When a missing O atom in monoclinic hafnium oxide [No. 14] (charge -2, spin 1, on the O site with 4 Hf at a mean 2.20 Å, about C1 symmetry, nucleus: Hf with 7 O at 2.06 to 2.24 Å, 3.42 Å from the atom with the most spin) is calculated with HSE06 (remark: hardly checked against measurements for such a metal; the ground state is unsure; the orbital term is left out, and may be large; the isotropic part lacks core polarization), the principal ¹⁷⁷Hf hyperfine value (smallest in size) is 10.5 MHz, the principal ¹⁷⁷Hf hyperfine value (middle in size) is 11.7 MHz and the principal ¹⁷⁷Hf hyperfine value (largest in size) is 11.9 MHz.